Crystal & Space group & Method & Result & expt. \\
\hline
Mg2BeHgZn2Te3S3 & P1 & r²SCAN & mass per unit volume 4.814 g cm⁻³; ⟨d_NN⟩ 2.389 Å; cell parameter a 5.847 Å; unit cell dimension b 5.886 Å; c lattice constant 9.107 Å; mean bond length at the Te site for 4-fold coordination 2.676 Å & - \\
orthorhombic NiInSn & No. 46 & r²SCAN & mass per unit volume 8.765 g cm⁻³; ⟨d_NN⟩ 2.730 Å; cell parameter a 5.442 Å; unit cell dimension b 6.380 Å; c lattice constant 6.378 Å; ⟨d⟩ from the Ni site to its 10 NNs 2.734 Å & - \\
Sr5TeS3Se & Cm & GGA-PBEsol & mass per unit volume 4.240 g cm⁻³; ⟨d_NN⟩ 3.007 Å; cell parameter a 14.38 Å; unit cell dimension b 4.340 Å; c lattice constant 10.68 Å; cell angle beta (conventional cell) 119.5 deg & - \\
tetragonal La₂Ni₄ZnGe₃ & No. 115 & r²SCAN & mass per unit volume 7.768 g cm⁻³; ⟨d_NN⟩ 2.574 Å; cell parameter a 4.179 Å; c lattice constant 9.742 Å; average distance from the Ni site to the atoms in its nearest-neighbour shell 2.422 Å & - \\
BaTaNbO6 & Cm & r²SCAN & mass per unit volume 5.968 g cm⁻³; ⟨d_NN⟩ 1.961 Å; cell parameter a 9.924 Å; unit cell dimension b 3.905 Å; c lattice constant 7.861 Å; cell angle beta (conventional cell) 112.1 deg & - \\
rhombohedral barium hexafluorogermanate (BaGeF₆) & No. 166 & HSE & mass per unit volume 4.780 g cm⁻³; ⟨d_NN⟩ 1.930 Å; cell parameter a 7.379 Å; c lattice constant 7.160 Å; ⟨d⟩ from the Ge site to its 6 NNs 1.803 Å & density = 4.56 g/cm³, a = 7.3, c = 7.11 Å (BaSiF6 type) \\
Cd5ZnTe6 & P3m1 & r²SCAN & mass per unit volume 5.649 g cm⁻³; ⟨d_NN⟩ 2.790 Å; cell parameter a 4.582 Å; c lattice constant 22.52 Å; ⟨d⟩ from the Te site to its 4 NNs 2.810 Å & - \\
Fe3GaSb2 & P6/mmm & r²SCAN & mass per unit volume 7.527 g cm⁻³; ⟨d_NN⟩ 2.645 Å; cell parameter a 5.244 Å; c lattice constant 4.454 Å; ⟨d⟩ from the Sb site to its 9 NNs 2.804 Å & - \\